Simulation summary

crystal; space group; method; bulk modulus B [GPa]
In2NiPd; Fm-3m; DFT-PBEsol; 138
AlSc2N3; P2/m; DFT-r2SCAN; 223
GaCuTeSe; Cc; DFT-r2SCAN; 61
AgRhRu4; P-6m2; PET-MAD-S 1.6 (machine-learned potential); 227
In2LuRbI6; R3; DFT-PBEsol; 12
Be3HgS3Se; R3m; PET-OMAD-S (machine-learned potential); 75
Mg2Pt3Si; R-3m; SevenNet-l3i5 (machine-learned potential); 150
GaAuZr; F-43m; DFT-PBEsol; 130
GeSi5C5Sn; P3m1; DFT-HSE06; 165
Ti2PtCuAl2; P-6m2; EAM (force field); 94
Al2ZnPtBa; I4mm; DFT-HSE06; 58
VTi5CN5; P3m1; DFT-PBEsol; 301